Calculated properties

Crystal; Space group; Case; Theory; Result
hafnium oxysulfide (HfOS); P2_13, cubic; (001) surface, film thickness 5.6 Å; HSE06@PBE; conduction band minimum below the vacuum level 2.62 eV
elemental selenium (Se); P3_121, trigonal; S_Se defect, 1/27 substitution; PBE+D3(BJ); ΔE_sub 0.02 eV
AgCuNiSn; Pmn2_1, orthorhombic; (100) surface, film thickness 6.7 Å; PET-OMat-S (machine-learned potential); surface formation energy 0.90 J/m2
GaGeTe; -; sheet; RPBE; conduction band minimum below the vacuum level 4.12 eV